crystal  symmetry  method  optical absorption per unit volume of a small spherical particle in water between 400 and 700 nm [μm²/μm³]  optical absorption per unit volume of a small spherical particle in water between 700 and 1350 nm [μm²/μm³]
tetragonal barium platinum tin germanide BaPtSn2Ge  I4mm, #107  r2SCAN  14  5.6
tetragonal HfRu5Al4 intermetallic  P4/mmm, #123  r2SCAN  16  10
tetragonal lanthanum magnesium platinum germanide LaMg2PtGe  I4mm, #107  r2SCAN  17  4.8
orthorhombic copper palladium sulfide Cu5PdS4  Pmmn, #59  r2SCAN  20  13
tetragonal ordered In0.5Al0.5Se  I4/mcm, #140  r2SCAN+rVV10  9.2  5.4
monoclinic Y3PTe2  C2/m, #12  r2SCAN+rVV10  13  15
Rh4In3Ga  P4/mmm  r2SCAN  19  6.3
tetragonal CaHf2Rh3 intermetallic  P4/mmm, #123  r2SCAN  20  6.9
tetragonal silver telluride Ag8Te  I4/mmm, #139  r2SCAN  23  4.2
hexagonal scandium rhodium antimonide ScRh6Sb4  P-6m2, #187  r2SCAN  13  4.8
Ca4AlGe3  Pmm2  r2SCAN  12  6.1
rhombohedral Ca4Zn3Al intermetallic  R-3m, #166  r2SCAN  27  9.0
orthorhombic BaPtAuAl5 intermetallic  Imm2, #44  r2SCAN  14  5.7
monoclinic lithium tantalum nitride Li2Ta3N5  C2/m, #12  r2SCAN  18  13
trigonal Co2Cu intermetallic  P-3m1, #164  r2SCAN  15  3.6
rock-salt ZrN  -  r2SCAN  70  0.52
orthorhombic Sc6RhCu2 intermetallic  Immm, #71  r2SCAN  20  5.1
hexagonal Ba3Ga2Al3 intermetallic  P63/mmc, #194  r2SCAN  14  4.9
NbCo2Rh  P4/mmm  r2SCAN  6.3  1.9
CuTi2Se4  Fd-3m  r2SCAN  16  6.2
monoclinic Sr3In2Ga2 intermetallic  C2/m, #12  r2SCAN  23  6.1
orthorhombic HfTi5Ga6 intermetallic  Immm, #71  r2SCAN  14  6.5
rhombohedral strontium scandium indium oxide SrScIn4O8  R3m, #160  r2SCAN  4.5  9.6
monoclinic Sr2AgIn intermetallic  P21/m, #11  r2SCAN  38  6.7